| Crystal | Case | Method | Remark | Vacuum level (VL) offset of the +P face with respect to the −P face [eV] |
|---|---|---|---|---|
| a free-standing (001) film of 6 cation layers cut from polar orthorhombic (Pca21) HfO2 | polar axis c, with 1 HCl taken up on each face per 26 Å² cell, faces named by its polarization as cut | r²SCAN+rVV10 | not checked against measurements; the film left that phase as it relaxed, and what it became depends on the search; sensitive to the arrangement of H | 0.57 |